Calculated properties

In3P2Sb (space group I-4m2) / DFT (PBEsol) (remark: doubtful: the k-mesh, or the interpolation on it, may be too coarse) / lowest optical phonon at the zone centre (negative if imaginary): 38.96 cm⁻¹
CrZnAl2 (space group I-4m2) / PET-OMat-S (machine-learned potential) / volume: 13.8 Å³/atom